Crystal, Space group, System, Functional, Remark, Result, experiment
wurtzite AlN, P63mc, "(11-20) surface, 6.2 Å film", HSE06@PBE, -, calculated E_g^dir 4.082 eV, "bulk AlN (adamantine, P63mc): band gap = 6.2 eV (300 K)"
ordered Si0.5Ge0.2Sn0.3, #160, -, SCAN, doubtful: it includes the strain energy of another functional's geometry, formation enthalpy 0.16 eV per atom, -
WGeSi, #107, "neutral v_Ge center, supercell of 27 atoms", PBEsol, -, average outward breathing displacement of the defect's nearest neighbours -0.036 Å; maximum displacement of a host atom from its unrelaxed position 0.219 Å, -
NiClI, #160, "two-dimensional (2D) nanosheet, 1 layer thick", r2SCAN+rVV10, -, total magnetic moment per atom 0.67 μB per atom, -
Cu2ZnGeSe4, I-4, "Mn substituting for Cu (site 1 of 2), 10% Mn", PBEsol+U, "doubtful: the moment doesn't fit the electron count, so bands are partly filled on this k-mesh", total spin magnetic moment of the cell 4.372 Bohr magnetons; maximum site-projected spin moment 4.326 Bohr magnetons, -
Ti (11-20), #191, film 9.1 angstroms in thickness, PBE, -, electron work function 4.34 eV, Ti (P63/mmc): work function = 4.2 eV (photoelectric emission)
CsAg4Se3, #123, "N_Se center (4-fold site), 1 out of 12", r2SCAN, -, energy of substitution 4.27 eV, -
IrNiGeSi, #26, -, PET-OMat-S (machine-learned potential), -, lowest zone-center optical phonon frequency (negative if imaginary) 96.81 cm⁻¹, -
rock-salt ZrN (001), #225, film 13.8 angstroms in thickness, PBEsol, doubtful: it includes the strain energy of another functional's geometry, specific surface energy 1.60 J/m2, -
TiSSe, P3m1, -, SevenNet-0 (machine-learned potential), doubtful: it includes the strain energy of another functional's geometry, formation enthalpy -1.20 eV per atom, -
matlockite PbFCl (100), -, film 8.1 angstroms in thickness, PET-MAD-S 1.6 (machine-learned potential), -, specific surface energy 0.33 J/m2, -
V2CN, P4/mmm, -, PET-OMAD-S (machine-learned potential), -, formation enthalpy -0.87 eV per atom, -